First-principles data

wurtzite Zn0.67Mg0.33O with Be on 4.17% of the cation sites, stress-free, one quasi-random Zn30Mg16Be2O48 cell by DFT (LDA) (remark: not checked against measurements) → kt² 11.6 %
wurtzite-type AlN with gallium substituted on 4.17% and gadolinium on 4.17% of the cation sites, stress-free, Al44Ga2Gd2N48 SQS supercell, one configuration by DFT-HSE06 (remark: the same calculation in r2SCAN+rVV10 missed its lab check) → kt² 7.1 %
wurtzite-type Al0.67Sc0.33N containing 8.33 at.% substitutional arsenic on an anion basis, stress-free, Al32Sc16N44As4 SQS supercell, one configuration by DFT-r2SCAN (remark: the same calculation in r2SCAN+rVV10 missed its lab check) → kt² 7.8 %
wurtzite Al0.67Sc0.33N co-doped with Hf on 8.33% of cation sites and C on 8.33% of anion sites, stress-free, Al28Sc16Hf4C4N44 SQS supercell, one configuration by r²SCAN+rVV10 (remark: this method missed its lab check) → kt² 25.8 %
wurtzite-phase AlN in which 25% of the cations are replaced by magnesium and 25% by hafnium, with the substituents filling entire cation columns along the polar axis, Al24Mg12Hf12N48 cell at its equilibrium lattice parameters by r²SCAN+rVV10 (remark: this method missed its lab check) → kt² 24.0 %
wz-ZnS with a cation-site Ca concentration of 8.33%, stress-free, Zn44Ca4S48 SQS supercell, one configuration by DFT-PBEsol (remark: not checked against measurements) → kt² 3.0 %
wurtzite GaN with Sr on 8.33% of the cation sites and Sn on 8.33% of the cation sites, stress-free, one quasi-random Ga40Sr4Sn4N48 cell by DFT-r2SCAN (remark: not checked against measurements) → kt² 1.5 %
wurtzite-type GaN with lithium substituted on 16.7% and tantalum on 16.7% of the cation sites, stress-free, Ga32Li8Ta8N48 SQS supercell, one configuration by DFT-PBEsol (remark: not checked against measurements; the gap is narrow, which makes responses unsure; functionals disagree widely) → kt² 4.0 %